DFT results

Calculations on Cl<sub>4</sub>GdRb (No. 2) with r2SCAN+rVV10 yield a density of states effective mass for electrons of 43 mₑ, a conduction band effective density of states N<sub>c</sub> at 300 K of 7e+21 cm^-3, a gap to the next-higher conduction band in the same spin channel of 0.01 eV, a hole effective mass of 4.0 mₑ, a m<sub>dh</sub>* of 5.5 mₑ and an effective DOS N<sub>v</sub> (T = 300 K) of 3.2e+20 cm^-3.